Computed values

Formula & Space group & Case & Method & HSE06 electron injection barrier from silicon at the most stable face [eV] & HSE06 valence band offset E$_v$(Si) − E$_v$(material) for the most stable surface [eV] & Minimum band offset relative to silicon (HSE06) [eV] \\
\hline
ZnTiNb2O8 & C2/c & (010) surface, against: Si & band alignment (HSE06, as a correction to r²SCAN+rVV10) & 0.65 & 2.73 & 0.65 \\
AlCdSbTe (010) surface & Pmn2$_1$ & against: Si & band alignment (HSE06, as a correction to r²SCAN+rVV10) & 0.99 & -0.28 & -0.28 \\